Simulation summary

An O atom (neighbours Ga at 1.83 Å (which has 4 O), Ga at 1.88 Å (4 O), Zn at 2.07 Å (5 O); 3.77 Å from the defect) at an O vacancy (charge 0; the missing O was bonded to 1 In, 2 Ga and 1 Zn; nearest metals Zn at 1.5 Å, Ga at 1.7 Å, Ga at 2.3 Å, In at 2.4 Å and Ga at 3.7 Å) in InGaZnO4 in a low-density amorphous state at 5.53 g/cm³ (smeared by 1 eV, energy axis anchored to the peak position measured for ZnO) was studied in r²SCAN with half a core hole (remark: such values missed their lab check; a learned potential made the glass), where its O K-edge absorption threshold (taken at a cross-section of 0.25 Mb) equals 532.31 eV, its intensity-weighted mean energy of the O K-edge absorption (528–548 eV) equals 538.73 eV, its 1st peak energy in O K-XANES (of 2 peaks) equals 535.3 eV and its absorption peak position E_peak at the O K edge (peak 2 of 2) equals 540.0 eV.